Computed values

Compound, Space group, System, Method, Remark, Energy of substitution [eV]
A15 Ta₃Sn, -, "nickel substituting for tantalum (Ni(Ta)), 1 in 24", DFT-PBEsol, -, 0.2
Sn2GeSi, P-6m2, "In substituting for Si, 1 in 8", SevenNet-0 (machine-learned potential), -, 0.1
spinel Ge₃N₄, -, "tantalum substituting for germanium (Ta(Ge)) (4-fold site), 1 in 12", DFT-HSE06, doubtful: it includes the strain energy of another functional's geometry, -0.3
CoIn5, I4/mcm, "Cu substituting for Co, 1 in 4", DFT (LDA), doubtful: it includes the strain energy of another functional's geometry, 0.0
HfTaC2, R-3m, "Ti substituting for Hf, 1 in 7", PET-OMAD-S (machine-learned potential), -, 0.3
chalcopyrite ZnSnAs₂, I4̄2d, "cobalt substituting for zinc (Co(Zn)), 1 in 10", DFT-PBEsol, doubtful, 1.1
Fe3 Ir1, Fm3̄m, "manganese substituting for iron (Mn(Fe)) (next to 8 Fe), 1 in 24", r²SCAN+rVV10, -, 0.3
Pd4 Si3 Sr2 Zn1, P4̄m2, "bismuth substituting for silicon (Bi(Si)) (4-fold site), 1 in 12", PET-OMat-S (machine-learned potential), -, 0.3